Simulation summary

crystal	space group	system	theory	remark	result
ZrMn2B2	I4/mmm	-	PBEsol+DMFT	-	theoretical energy gap 0.00 eV
HgCd5SSe5	R3	neutral interstitial Cd (Cd_{i}), 24-atom cell, from the pure elements	HSE	doubtful: it includes the strain energy of another functional's geometry	E_form 0.90 eV
(110)-oriented CrSr2BaF8 surface	P-1	10.6 Å film	HSE	-	maximum local spin moment 3.293 μ_B
InGaSb2	I-42d	(110) surface, 8.9 Å film	HSE	-	electron affinity χ 3.73 eV
(100)-oriented Fr2AsOF5 surface	I4mm	12.7 Å film	r²SCAN	doubtful: the cell isn't fully relaxed	electron affinity χ 2.17 eV
(100)-oriented ScLiK2Cl6 surface	I4/m	3.4 Å film	HSE	-	electron affinity χ 3.63 eV
LiBiS	P21/m	-	r²SCAN	-	theoretical energy gap 0.00 eV
(001)-oriented Pd3K2Te4 surface	Fmmm	6.7 Å film	DFT-LDA	doubtful: it includes the strain energy of another functional's geometry	specific surface energy 0.13 J m-2
Ga6Nb12B5C	P-31m	-	r²SCAN	-	formation energy from the elements -0.56 eV/atom
antimonselite (Sb2Se3)	-	sheet, 2 layers	DFT-LDA	-	cleaving energy 0.37 J m-2
AgRuO4	C2/c	Mn replacing Ru (MnRu), 1 in 4	r²SCAN	-	length of lattice vector a 7.196 Å; b 11.78 Å; unit-cell parameter c 5.087 Å; doped-site bond distance d_avg, averaged over the 4 nearest neighbours 1.622 Å; change in cell volume per atom -1.229 %
Y3Si4	Cmcm	-	TASK	-	electronic DOS in a window of about ±0.4 eV centered on the Fermi energy 0.292 states/eV per atom
(10-11)-oriented Al7In6 surface	R-3m	14.3 Å film	HISS	doubtful: it includes the strain energy of another functional's geometry	specific surface energy 0.66 J m-2
MgRuO3	P6322	-	N12	-	elastic stiffness constant C33 491.3 GPa; elastic stiffness constant C44 52.40 GPa; maximum phonon frequency at Γ (simulation cell) 671.6 cm^-1; Poisson's ratio ν_H in the Hill approximation 0.286; polycrystalline longitudinal sound velocity 6.487 km s⁻¹; transverse wave speed c_T in a polycrystalline solid 3.552 km s⁻¹
ordered Hf0.75Zr0.25S1.75Se0.25	P3m1	Te replacing S (TeS) (site 1 of 7), 1 in 28	DFT-LDA	doubtful: it includes the strain energy of another functional's geometry	substitution energy 1.37 eV
Sr4Pd4Au4As4BiSb3	I4mm	-	HSEsol	-	theoretical energy gap 0.00 eV